DFT results

Calculations on adsorption of AlCl3 on InP(100)-(2×2) with P–P dimers, each bonded to one H (molecular adsorbate, areal density 0.72 nm⁻²) with r²SCAN+rVV10 yield a shortest bond length between an Al atom of the adsorbate and an P atom of the surface of 2.39 Å and a largest Al-Cl bond length change upon adsorption of 0.099 Å.